| Formula | Space group | Functional | Density of states within about 0.2 eV of the Fermi level [states/eV per atom] | Spin polarisation near the Fermi level [%] | Largest spin moment on one atom [μB] |
|---|---|---|---|---|---|
| VHfSe4 | P2/m, monoclinic | LDA | 0.575 | 50.20 | 0.966 |